Ag$_3$Cu(10$\bar{1}$0) [P6$_3$/mmc], 9.7-Å-thick slab / DFT (PBEsol) / surface formation energy: 1.09 J/m²